First-principles data

1. Ge₅NSi₂Sn₄ (Cm), short dopant–dopant distance: PBEsol (remark: doubtful: the cells may differ in a second way, such as a distortion that only some of them made, so their differences needn't come from the stated change) pair association energy (negative favors association) -1.477 eV
2. La3GaO6 (Cmc21): HSE06 calculated largest gap near EF 5.509 eV, calculated occupied-unoccupied gap 5.509 eV
3. BaIr2 (P4332), (001) surface, 6.7 Å film: PBEsol DOS within ~0.2 eV of EF 0.641 states/eV per atom
4. Ga4AlN2As3 (R3m), (11-20) surface, 7.3 Å film: HISS calculated E_gap 2.16 eV
5. Zn5SSe2Te2 (I-4m2): DD-RSH-CAM calculated largest gap near EF 2.458 eV, calculated occupied-unoccupied gap 2.458 eV
6. S₄V₃ (P6₃/m): PET-OMat-S (machine-learned potential) formation enthalpy -1.02 eV/atom
7. GdInNi₂Pd₂ (Imm2): SevenNet-0 (machine-learned potential) Debye temperature from elastic constants 232.3 K
8. Mg₂NSc₆ (1 1 1) (Fm3̄m), 20.9-Å-thick slab: HISS work function 4.04 eV
9. Al₄As₃GaSb₂ (I4̄m2): r²SCAN mh* (harmonic average over directions) 0.209 m_0
10. F₆SrZn₂ (P3̄1m): HSE06 formation enthalpy -3.03 eV/atom
11. stannite Cu2HgSnSe4 (I-42m), Nb substituting for Sn, 1 in 4: HSE06 (remark: doubtful: the moment doesn't fit the electron count, so bands are partly filled on this k-mesh) calculated occupied-unoccupied gap 0.000 eV, total spin moment ms of the cell 0.750 Bohr magnetons, largest local magnetic moment (spin contribution) 0.523 Bohr magnetons
12. Au₂Pt₇Sr₃ (C2/m), Ag atom occupying an Au lattice site, 1 of 6 replaced: MACE-MPA-0 (machine-learned potential) substitutional energy 0.21 eV
13. SnGeTe (P21/m): r2SCAN+rVV10 DOS within ~0.4 eV of EF 0.181 states/eV per atom, modulus of rigidity (Hill average) 14.60 GPa, modulus of elasticity (Hill average) 38.48 GPa, formation energy referenced to the Cmcm phases of Sn₂Te and Ge₂Te 74.79 meV atom⁻¹, VRH Poisson's ratio 0.317
14. ZnAl2Se4 (P-42m), neutral Se interstitial, 56-atom cell, from the pure elements: SG4 (remark: doubtful: it includes the strain energy of another functional's geometry) ΔEf 1.62 eV
15. CaIrP (I4₁md): r2SCAN-L (remark: doubtful: it includes the strain energy of another functional's geometry) formation enthalpy -1.01 eV/atom
16. FeNb₂V₃ (P6₃/mmc), neutral Fe on the Nb site, 36-atom supercell: PBEsol DOS within ~0.4 eV of EF 1.067 states/eV per atom, DOS spin polarization near EF 1.53 %, total spin moment ms of the cell 3.628 Bohr magnetons, largest local magnetic moment (spin contribution) 2.506 Bohr magnetons
17. Ag₂AlLa₈ (1 1 0) (C2/m), 14.8-Å-thick slab: r2SCAN+SOC DOS within ~0.2 eV of EF 1.114 states/eV per atom
18. Ge₄Sn (I4₁/a): PBEsol frequency of the lowest Γ-point optical mode (negative values denote imaginary frequencies) 76.76 cm⁻¹
19. hexagonal NTa₂ (P3̄1m), Bi atom occupying a Ta lattice site, 1 of 18 replaced: r2SCAN+SOC substitutional energy 5.66 eV
20. GaLa₂Ni₂ (C2/c): r²SCAN a 9.506 Å, lattice parameter b 5.566 Å, lattice constant c 8.007 Å, density 7.551 g/cm³, nearest-neighbor distance averaged over all atoms 2.694 Å, cell angle beta (conventional cell) 105.1 degrees
21. Mn₄Ni₆PdPt (C2/m): PBEsol (remark: doubtful: it relaxed to a cell whose proportions differ from the given one's by over 8%) mean atomic volume 11.9 Å³/atom
22. La₂Se₅Sn (Pbam): r²SCAN a 8.307 Å, lattice parameter b 11.86 Å, lattice constant c 4.210 Å, density 6.338 g/cm³, nearest-neighbor distance averaged over all atoms 2.822 Å, minimum atomic pair distance r_min 2.706 Å [experimental value: La2Se5Sn (tetragonal): density 6.23 g/cm³]
23. Mo₂N₃Zr (P6₃/mcm), neutral Mo on the Zr site, 36-atom supercell: SCAN+rVV10 DOS within ~0.4 eV of EF 0.423 states/eV per atom
24. Ir8AgPtCu2 (Imm2): PBEsol mean atomic volume 14.0 Å³/atom
25. CdMg₃S₃Se (Pmmm): MACE-MPA-0 (machine-learned potential) formation enthalpy -1.13 eV/atom
26. AlZnZr₂ (0 1 0) (Amm2), 10.1-Å-thick slab: r²SCAN work function 3.28 eV
27. MgScY (1 0 0) (P4/nmm), 6.7-Å-thick slab: r²SCAN DOS within ~0.2 eV of EF 1.477 states/eV per atom
28. Cd₃S₄Zn (Amm2), neutral interstitial O atom, 32-atom supercell, referenced to the pure elements: PBEsol ΔEf -0.27 eV
29. F₆PdSr (112̄0) (R3̄m), 7.3-Å-thick slab: SevenNet-l3i5 (machine-learned potential) E_surf 0.13 J/m2
30. BiHfZr (1 1 0) (I4mm), 5.3-Å-thick slab: HISS (remark: doubtful) DOS within ~0.2 eV of EF 0.738 states/eV per atom
31. BaPdTe (P6̄m2), neutral vacant Te site (site 2 of 2), 36-atom supercell, referenced to the pure elements: r²SCAN ΔEf 4.33 eV
32. C₃MoTaTi (0 1 0) (C2/m), 9.3-Å-thick slab: r²SCAN DOS within ~0.2 eV of EF 0.459 states/eV per atom